| formula | system | functional | remark | ²⁷Al principal hyperfine constant Aii (smallest in magnitude) [MHz] | ²⁷Al principal hyperfine constant Aii (middle in magnitude) [MHz] | largest-magnitude principal value of the ²⁷Al hyperfine tensor [MHz] |
|---|---|---|---|---|---|---|
| sapphire (aluminum(III) oxide) | lanthanum-on-aluminum substitution paired with an oxygen monovacancy, charge -1, spin 1/2, about C1 symmetry, nucleus: Al with 5 O at 1.82 to 2.06 Å, 2.76 Å from the atom with the most spin | hybrid DFT (HSE06) | the isotropic part lacks core polarization | 614 | 615 | 699 |
| w-aluminium nitride | zirconium-on-aluminum substitution paired with a zirconium-on-aluminum substitution, charge -1, spin 1/2, about Cs symmetry, nucleus: Al with 4 N at 1.88 to 1.90 Å, 5.4 Å from the atom with the most spin, mean of 2 alike | hybrid DFT (HSE06) | the isotropic part lacks core polarization | 5.87 | 5.90 | 7.17 |